Simulation summary

At the GGA-PBEsol level, Hf2WTiO8 (Immm, no. 71) (remark: without LO-TO splitting) shows a top optical phonon of 771 cm⁻¹. At the r²SCAN level, the (100) surface of Y3GaSi3 (Imm2, no. 44) (slab thickness = 9.7 Å) shows a work function of 3.73 eV. According to r²SCAN, bcc Ta has a density of states within about 0.4 eV of the Fermi level of 1.286 states/eV per atom. According to GGA-PBEsol, the (101) surface of Ti5Ga3 (I4/mcm, no. 140) (slab thickness = 8.9 Å) has a density of states within about 0.2 eV of the Fermi level of 1.198 states/eV per atom, a spin polarisation near the Fermi level of -7.04 % and a largest spin moment on one atom of 0.703 μB.